According to DFT-r2SCAN, rocksalt NaCl (in the unit cell of AgCl) has a mean distance to the nearest neighbour of 2.771 Å and a mean distance from the Na site to its 6 nearest neighbours of 2.771 Å. At the PBE+D3 level, ordered InSb0.75As0.25 [P3m1] shows a density of states within about 0.2 eV of the Fermi level of 0.037 states/eV per atom. According to DFT-r2SCAN, Br6 Cs1 Ge2 K1 [Pm] (remark: doubtful) has a hole mass (harmonic mean over directions) of 2.550 m_e. At the PET-OMAD-S (machine-learned potential) level, Au2 Br3 Cl3 Cs2 [Fmm2] (remark: without LO-TO splitting) shows a highest zone-center phonon frequency of 329 cm-1. At the optB88-vdW level, ordered W0.75Mo0.25Si2 [C2/m] (at 8 GPa) shows a volume of 13.3 Å³/atom. At the DFT-PBEsol level, Be2 Cd5 S7 [R3m] shows a formation energy of -0.64 eV/atom. According to DFT-PBEsol, Cu2Al2HfSnO8 [Imm2] has a volume of 11.0 Å³/atom. At the optB88-vdW level, Ge2 Sn1 [I4/mmm] shows a density of states within about 0.2 eV of the Fermi level of 0.589 states/eV per atom.